| crystal | symmetry | case | functional | directional harmonic mean hole mass ⟨1/mh*⟩⁻¹ [m_0] |
|---|---|---|---|---|
| monoclinic Al2 As1 B1 N4 | Cm, monoclinic | external pressure of 6 GPa | DFT (PBEsol) | 0.978 |